Calculated properties

According to rev-vdW-DF2, rock-salt SnSe (Fm-3m) (started as rocksalt) has a computed VBM–CBM gap of 0.0 eV. When SnSe (Pnma) is measured, the band gap is 0.9 eV (indirect).